## hexagonal Ni₂Ca(101̄0) surface [No. 194], 13.0 Å film
HSE03 results
work function φ: 2.8 eV

## orthorhombic Ni₃PtCo₂Fe₂ [No. 25], neutral Fe-site vacancy (VFe) (next to 2 Co, 6 Ni and 4 Pt), 32-atom cell, from the pure elements
r2SCAN+rVV10 results
E_form: 2.0 eV

## trigonal CuPt₃Sc₃Ge₂ [No. 157], Zr incorporated on the Sc sublattice (ZrSc), 1 in 9
vdW-DF3-opt1 results
remark: doubtful: it includes the strain energy of another functional's geometry
substitution energy E_sub: 0.3 eV

## rutile TiO₂
rigid-ion Morse (force field) results
B_0: 227 GPa
experiment: bulk modulus = 209 GPa (rutile, ultrasonic)